- orthorhombic Ca₂InN (Cmcm), r2SCAN structure, axes a < c < b: LAK + Boltzmann transport with a constant mean free path (remark: the same calculation in r2SCAN missed its lab check; so anisotropic that a polycrystal's value can lie far from the mean; numerically unsure, as it hardly conducts in one direction) 295 K Hall concentration (unsigned, from the mean Hall coefficient) 0.481 ×10²² cm⁻³
- TiPtSi (Pnma), r2SCAN structure, axes b < a < c: HSE06 + Boltzmann transport with a constant mean free path (remark: the same calculation in r2SCAN missed its lab check) 295 K Hall concentration (unsigned, from the mean Hall coefficient) 0.0857 ×10²² cm⁻³, μ_Hall/ℓ (T = 295 K, MFP ℓ in nm) 5.28 cm² V⁻¹ s⁻¹
- V2H (C2/m), r2SCAN structure, axes b < a < c: r2SCAN + Boltzmann transport with a constant mean free path (remark: this method missed its lab check; the lattice has imaginary phonons at 295 K in one or more functionals) 295 K Hall concentration (unsigned, from the mean Hall coefficient) 4.05 ×10²² cm⁻³, μ_Hall/ℓ (T = 295 K, MFP ℓ in nm) 2.22 cm² V⁻¹ s⁻¹
- tetragonal Cr₂B, r2SCAN structure: r2SCAN + Boltzmann transport with a constant mean free path (remark: this method missed its lab check; the lattice has imaginary phonons at 295 K in one or more functionals; so anisotropic that a polycrystal's value can lie far from the mean) 295 K Hall concentration (unsigned, from the mean Hall coefficient) 3.98 ×10²² cm⁻³, μ_Hall/ℓ (T = 295 K, MFP ℓ in nm) 1.78 cm² V⁻¹ s⁻¹
- B2 ScIr, r2SCAN structure: r2SCAN + Boltzmann transport with a constant mean free path (remark: this method missed its lab check; the bands' parts of the mean Hall coefficient nearly cancel, so unequal scattering could change even its sign) 295 K Hall concentration (unsigned, from the mean Hall coefficient) 3.74 ×10²² cm⁻³, μ_Hall/ℓ (T = 295 K, MFP ℓ in nm) 0.561 cm² V⁻¹ s⁻¹
- LaRh3Si2 (Imma), r2SCAN structure, axes c < a < b: r2SCAN + Boltzmann transport with a constant mean free path (remark: this method missed its lab check; so anisotropic that a polycrystal's value can lie far from the mean) 295 K Hall concentration (unsigned, from the mean Hall coefficient) 0.298 ×10²² cm⁻³, μ_Hall/ℓ (T = 295 K, MFP ℓ in nm) 5.29 cm² V⁻¹ s⁻¹
- cubic NaAg₂ (Fd3̄m), r2SCAN structure: r2SCAN+SOC + Boltzmann transport with a constant mean free path (remark: the same calculation in r2SCAN missed its lab check) 295 K Hall concentration (unsigned, from the mean Hall coefficient) 3.64 ×10²² cm⁻³, μ_Hall/ℓ (T = 295 K, MFP ℓ in nm) 1.24 cm² V⁻¹ s⁻¹
- CsCl-type RuGa, r2SCAN structure: PBEsol + Boltzmann transport with a constant mean free path (remark: the same calculation in r2SCAN missed its lab check) 295 K Hall concentration (unsigned, from the mean Hall coefficient) 4.69 ×10²² cm⁻³, μ_Hall/ℓ (T = 295 K, MFP ℓ in nm) 2.33 cm² V⁻¹ s⁻¹
- tetragonal Hf₃Sb (I4̄), r2SCAN structure: r2SCAN + Boltzmann transport with a constant mean free path (remark: this method missed its lab check; so anisotropic that a polycrystal's value can lie far from the mean) 295 K Hall concentration (unsigned, from the mean Hall coefficient) 0.842 ×10²² cm⁻³, μ_Hall/ℓ (T = 295 K, MFP ℓ in nm) 1.63 cm² V⁻¹ s⁻¹
- orthorhombic Nb₅Ga₁₃ (Cmmm), r2SCAN structure, axes c < a < b: PBEsol + Boltzmann transport with a constant mean free path (remark: the same calculation in r2SCAN missed its lab check; so anisotropic that a polycrystal's value can lie far from the mean) 295 K Hall concentration (unsigned, from the mean Hall coefficient) 0.865 ×10²² cm⁻³, μ_Hall/ℓ (T = 295 K, MFP ℓ in nm) 2.59 cm² V⁻¹ s⁻¹
- tetragonal LaNiBN (P4/nmm), r2SCAN structure: r2SCAN+SOC + Boltzmann transport with a constant mean free path (remark: the same calculation in r2SCAN missed its lab check) 295 K Hall concentration (unsigned, from the mean Hall coefficient) 2.99 ×10²² cm⁻³, μ_Hall/ℓ (T = 295 K, MFP ℓ in nm) 1.71 cm² V⁻¹ s⁻¹
- SrAu3In3 (Pmmn), r2SCAN structure, axes a < b < c: LAK + Boltzmann transport with a constant mean free path (remark: the same calculation in r2SCAN missed its lab check) 295 K Hall concentration (unsigned, from the mean Hall coefficient) 3.23 ×10²² cm⁻³, μ_Hall/ℓ (T = 295 K, MFP ℓ in nm) 1.05 cm² V⁻¹ s⁻¹